Calculated properties

At the Hartree-Fock level, B_C in potassium carbide KC (space group #142) (1 in 16) shows a calculated widest gap near the Fermi level of 8.597 eV and a calculated gap between filled and empty levels of 8.597 eV.